DFT results

formula & symmetry & functional & lowest zone-center optical phonon frequency (negative if imaginary) [1/cm] \\
\hline
trigonal Co$_{4}$NiCu & P3m1, no. 156 & MACE-MPA-0 (machine-learned potential) & 68.12 \\
tetragonal ordered LaIn$_{0.5}$Ga$_{0.5}$ & P4/mmm, no. 123 & PET-OMat-S (machine-learned potential) & 70.30 \\